Simulation summary

| Formula | Case | Functional | Remark | Segregation energy from its most stable form, off the lattice sites beside an empty Si site, in bulk TiSi2 (negative if bound) (most stable site) [eV] |
|---|---|---|---|---|
| Si→C substitution at the coincident-site-lattice interface of C54 TiSi2(001) and body-centered cubic Ta(110) | area per solute atom 1.18 nm², surface unit cell ratio 6:15, rotation angle 10.7°, Ta strain 1.6% and 0.2%, axis convention a < b < c | r²SCAN | not checked against measurements; an idealized interface, with no sites tried inside the Ta; a lower, rearranged form isn't counted; the solute relaxes over 1 Å off that site | -2.40 |
| C-for-Si substitutional defect at the coincidence heterointerface between C54 TiSi2(001) and Si-terminated 3C-SiC(111) | a single solute atom per 0.59 nm², 3:7 in-plane cell ratio, misoriented by 10.7°, SiC strained 1.6%/1%, shortest axis taken as a and longest as c | r²SCAN | not checked against measurements; an idealized interface, with no sites tried inside the SiC; the solute relaxes over 1 Å off that site | -2.66 |